Computed values

When a Cr-for-Bi substitution in Bi3Al5O12 [Ia-3d, No. 230] is calculated with the study of a defect (r2SCAN, against HSE06's band edges), the mid-gap defect formation energy in the most favourable chemical-potential limit is 1.64 eV and the mid-gap defect formation energy minimised over sites and allowed chemical potentials is 1.64 eV.

When a Ni-for-Pt substitution in pyrite-type platinum pernitride is calculated with the study of a defect (r2SCAN, against HSE06's band edges), the mid-gap defect formation energy in the most favourable chemical-potential limit is 0.38 eV.